Computed values

r2SCAN meta-GGA predicts that grain boundary diffusion of Ta along the Σ3(111)[11̄0] symmetric tilt boundary of fcc Rh (remark: this method missed its lab check) has an energy of the substitutional Ta above the most stable state of Ta there of 0.00 eV and an energy of the pair of substitutional Ta and a vacancy on Rh sites above the most stable state of Ta there of 1.41 eV.
RPBE predicts that tantalum interfacial diffusion at the coincidence-lattice interface of Cu(111) against Si₃N₄(0001) in its β phase (9:1 heterointerface supercell, azimuthal angle 0°, misfit strain of -0.3% and -0.3% accommodated in Si₃N₄) (remark: the same calculation in r2SCAN missed its lab check; an idealized interface) has an energy of the substitutional Ta above the most stable state of Ta there of 0.00 eV, an energy of the pair of substitutional Ta and a vacancy on Cu sites above the most stable state of Ta there of 0.29 eV and an energy of the Ta interstitial or interstitialcy above the most stable state of Ta there of 0.20 eV.
DFT (PBEsol) gives Ta diffusion along the Σ13 (31-40)[0001] symmetric tilt grain boundary in hcp Ru (remark: the same calculation in r2SCAN missed its lab check) an energy of the substitutional Ta above the most stable state of Ta there of 0.00 eV, an energy of the pair of substitutional Ta and a vacancy on Ru sites above the most stable state of Ta there of 1.56 eV and an energy of the Ta interstitial or interstitialcy above the most stable state of Ta there of 2.23 eV.
DFT (PBEsol) predicts that tantalum interfacial diffusion at the coincidence-lattice interface of Mo(110) against Si₃N₄(0001) in its β phase (15:2 heterointerface supercell, azimuthal angle 19.5°, misfit strain of 3.6% and 1.5% accommodated in Si₃N₄) (remark: the same calculation in r2SCAN missed its lab check; an idealized interface) has an energy of the substitutional Ta above the most stable state of Ta there of 0.00 eV, an energy of the pair of substitutional Ta and a vacancy on Mo sites above the most stable state of Ta there of 0.94 eV and an energy of the Ta interstitial or interstitialcy above the most stable state of Ta there of 0.93 eV.